Computed values

rev-vdW-DF2 predicts that MoOCl3 on Si-terminated tetragonal MoSi2(112) with 12.1 preadsorbed O atoms per nm² (lateral cell area: 1.24 nm²) (remark: this method missed its lab check on clean surfaces; the surface itself rearranges; it may split as it lands; the layer has a lower arrangement that the search missed; may include a further rebuilding of the surface) has a ΔE_ads (negative for stable adsorption) of -0.61 eV.
DFT-r2SCAN gives an In atom (bonded to 6 O; 2.75 Å from the defect) at interstitial H (charge -1; as H on metal; nearest metals In at 1.9 Å, In at 2.0 Å, In at 2.8 Å, In at 2.8 Å and In at 3.3 Å) in am-In2O3 (remark: not checked against measurements; a learned potential made the glass; usually not the lowest form at this charge; without the cell's charged background, about 0.2 eV higher per unit of positive charge; with the core hole its sign may differ) an In 1s BE shift (initial state only) vs. mean In BE of the defect-free film of 0.44 eV and an initial-state ΔBE(In 1s) vs. the same atom without the defect of 0.10 eV.
PBEsol on HSE06 geometries predicts that F on O's site next to a vacancy of Ga in β-Ga2O3 (C2/m) (charge -1, spin 1/2, on the Ga site with 4 O at a mean 1.84 Å and the O site with 3 Ga at a mean 1.91 Å, about Cs symmetry) has a summed spin population Σρ(F) of 0.00 electrons, a summed spin population Σρ(Ga) of -0.02 electrons and a summed spin population Σρ(O) of 1.02 electrons.
LDA on r²SCAN+rVV10 geometries gives an unsupported 4-cation-layer (111) slab cleaved from ferroelectric o-HfO2 (Pca21) (polar along c, both faces bare) (remark: not checked against measurements) an energy of the parent bulk crystal relative to the bulk monoclinic (P21/c) phase of 48.6 meV per cation and a vacuum-level shift on going from the negatively to the positively polarised face of -1.60 eV.
HSE06 on r²SCAN+rVV10 geometries predicts that perovskite CaZrO3 ((001) film at 0% biaxial strain, space group Pnma) (remark: not checked against measurements) has a calculated electronic band gap of 5.68 eV.
ωB97M-V//ωB97X-D3(BJ) gives the gas-phase abstraction Ru(C6H6)(chd) + OH → Ru(cyclo[CH2CHCHCHCHCH])(C6H6) + H2O (chd: 1,3-cyclohexadiene) an Eckart κ(T) for the highest transition state at T = 100 °C of 1, an Eckart κ(T) for the highest transition state at T = 200 °C of 1, an Eckart κ(T) for the highest transition state at T = 300 °C of 1 and an Eckart κ(T) for the highest transition state at T = 400 °C of 1.
HSE06 + Boltzmann transport with a constant relaxation time predicts that Ca5Au2 (C2/c) (r2SCAN-optimized geometry with lattice parameters b < c < a) (remark: the same calculation in r2SCAN missed its lab check on Hall coefficients for a constant mean free path; the mean Hall coefficient's sign depends on the scattering that is assumed) has a low-field ordinary Hall constant at 295 K, averaged over field directions (positive if hole-like) of -1.41 ×10⁻¹⁰ m³/C.
DFT-r2SCAN gives P at the coincidence interface of Ru(0001) with bcc Ta(110) (one solute atom per 0.76 nm², matched at 6:5 surface cells, rotated by 19.5°, Ta strained by 0.2% and -1.8%) (remark: not checked against measurements; an idealized interface, with no sites tried inside the Ta) a minimum segregation energy over all sites, relative to a substitutional site in bulk Ru (negative if bound) of -1.22 eV.
r²SCAN+rVV10 on rescaled PBEsol geometries gives decohesion at a (0001) layer of interstitial hydrogen atoms in Co (P6_3/mmc) (38.25 H atoms/nm² (2 per primitive in-plane cell), charge-neutral supercell, cleaved between atomic layers 1.98 Å apart) (remark: not checked against measurements) a relaxed cleavage energy (sum over both faces) of 1.397 J/m2.
DFT-HSE06 predicts that diffusion of interstitial H in GaAs (path: the lowest for long-range travel, charge -1) (remark: the same calculation in r2SCAN missed its lab check) has a migration volume (positive if pressure raises the barrier) of -0.1 Å3, a biaxial strain sensitivity of the activation energy for migration, (001) plane, tension positive, signed minimum over orientations of -114 meV/%, a rate of change of the diffusion barrier with equibiaxial tensile strain in the (001) plane, highest value over orientations of 58 meV/%, a lowest (signed) strain coefficient of the migration energy among orientations, under uniaxial tension along [110] of -134 meV/% and a (∂Em/∂ε)_max over orientations, uniaxial stress along [110], tension positive of 28 meV/%.
ωB97M-V/SMD//B3LYP-D4 with 12 explicit outer waters gives the reaction of [Ni(H2O)6]²⁺ with CH3S⁻ in water to give [Ni(CH3S)(H2O)5]⁺ and H2O (ligand, in any protonation state: methanethiolate) (remark: this method missed its lab check; the method's mean absolute error on like measurements is 1.8 log units; a structure keeps a stray imaginary mode) a log10 of the stability constant at 25 °C of 6.3 and a ΔrG° at 25 °C of -36.0 kJ/mol.
r²SCAN+rVV10 predicts that one CH4 molecule in a-Si:H supercell of composition H12Si108 (hydrogen atomic fraction 10%) (at one cell's bottleneck, in a ring of 11 Si atoms, centred 2.05 Å from the nearest atom of the undisturbed glass, closest contact H to Si 1.78 Å, at the transition state) (remark: a learned potential made the glass; bonds of the glass change; a lower path may be missing) has a highest harmonic eigenfrequency of the guest with the glass immobilised of 3150 cm⁻¹, a 2nd highest harmonic frequency of the guest (host atoms fixed) of 3130 cm⁻¹, a 3rd highest harmonic frequency from the guest-only partial Hessian of 2980 cm⁻¹, a 4th highest harmonic normal-mode frequency of the gas species with the glass network fixed of 2580 cm⁻¹, a 5th highest harmonic normal-mode frequency of the gas species with the glass network fixed of 1510 cm⁻¹ and a 6th highest harmonic normal-mode frequency of the gas species with the glass network fixed of 1420 cm⁻¹.
scalar-relativistic r²SCAN gives the P–Fe pair (neutral atoms, isolated) (best candidate found for the electronic ground state) an energy spacing of the two most stable electronic configurations identified at an interatomic distance of 0.5 Å of 0.13 eV, an energy spacing of the two most stable electronic configurations identified at an interatomic distance of 0.6 Å of 0.90 eV, an energy spacing of the two most stable electronic configurations identified at an interatomic distance of 0.8 Å of 0.77 eV, an energy spacing of the two most stable electronic configurations identified at an interatomic distance of 0.9 Å of 0.73 eV, an energy spacing of the two most stable electronic configurations identified at an interatomic distance of 1 Å of 0.69 eV and an energy spacing of the two most stable electronic configurations identified at an interatomic distance of 1.1 Å of 0.09 eV.
LAK gives interstitial O in a stack of amorphous SiO2 between TiN(001) electrodes with 1.7 more O per nm² (1.8 Å from the electrode's outer plane at interface 2, 8.6×10¹³ per cm²) (remark: one site in one model; only its sign was checked against measurements) an electron injection barrier shift (positive = EWF increase) of 0.14 eV.
DFT-r2SCAN gives one H atom captured in an O vacancy in a-InGaZnO_x (In:Ga:Zn = 5:1:6) (charge +1, with H bonded to In at 1.89 Å, Zn at 1.99 Å, In at 2.40 Å, and 2.62 Å from the nearest O) (remark: a learned potential made the glass; this method's wavenumbers just missed their lab check) a highest hydrogen mode frequency, harmonic of 1226 cm⁻¹ and a Bader net charge on hydrogen of -0.47 e.
r²SCAN-D4//ωB97X-D3(BJ) gives gaseous CuFCl (name: chlorofluorocopper) (remark: not checked against measurements; an electronic state is unsure) an EA_vert of 3.56 eV, an adiabatic electron affinity of 3.56 eV and a vertical detachment energy of the anion of 3.74 eV.